Compound, Case, Functional, Remark, Result
"amorphous HfO2 with 6.7 OH per nm², carrying the product of O-H* + Ru(cymene)(chd) → O-Ru(cymene)(chd·H)*", "reaction Ru(cymene)(chd·H)* + H2 → Ru(chd·H)(H2)* + cymene (with the co-reactant's H-H bond parted), 1.19 nm² cell, gas at 10 Pa", transition-state theory on ωB97M-V//r2SCAN+rVV10, not checked against measurements; a lower path may exist; a structure isn't fully relaxed; crowded by its periodic images; one patch of a glass that a learned potential made; the saddle may be that of another motion; with estimated vibrations, "log10(net TOF / s⁻¹) at 150 °C, without competing reactions -11.3; log10(net TOF / s⁻¹) at 250 °C, without competing reactions -8.4; log10(net TOF / s⁻¹) at 350 °C, without competing reactions -6.4; log10(net TOF / s⁻¹) at 450 °C, without competing reactions -4.9"
a-SiO2 surface covered with fluorine at 4.1 atoms/nm², "tetrakis(ethylmethylamido)hafnium adsorbed, simulation cell cross-section 1.45 nm²", r2SCAN+rVV10, not checked against measurements; one patch of a glass that a learned potential made; the slab has a lower form, "adsorption energy of the intact molecule, negative when bound -1.26 eV"
clean tungsten (110) surface, "reaction HfCp2Cl2 → C10H9Cl2Hf* + H* (by C-H scission; HfCp2Cl2 = dichlorobis(cyclopentadienyl)hafnium) at a full inhibitor layer of butanethiol (bound by BuSH → C4H9S* + ½ H2; 6.1 per nm²), less one molecule per cell,, 1.48 nm² surface unit cell, gas-phase pressure of 10 Pa", transition-state theory on rev-vdW-DF2//r2SCAN+rVV10, "not checked against measurements; assumes that the H is carried off; the inhibitors move aside, over an unknown barrier; the reference layer relaxed to a lower form; with estimated vibrations", "log10(net TOF / s⁻¹) at 150 °C, without competing reactions -27.4; log10(net TOF / s⁻¹) at 250 °C, without competing reactions -22.5; log10(net TOF / s⁻¹) at 350 °C, without competing reactions -19.2"
TiN(100) (clean surface), "reaction RuCpEt(CO)2 → Ru(C5H5)Et(CO)* + CO* (RuCpEt(CO)2 = dicarbonyl(cyclopentadienyl)(ethyl)ruthenium) at a full inhibitor layer of bis(dimethylamino)dimethylsilane (bound by SiMe2(NMe2)2 → SiC4H12N* + C2H6N*; 1.1 per nm²), less one molecule per cell,, 1.78 nm² surface unit cell, gas-phase pressure of 10 Pa", transition-state theory on optB88-vdW//r2SCAN+rVV10, not checked against measurements; an unconfirmed saddle; other bonds change too; with estimated vibrations, "lg(k/s⁻¹) for the reaction starting from the adsorbed state, 250 °C 8.3"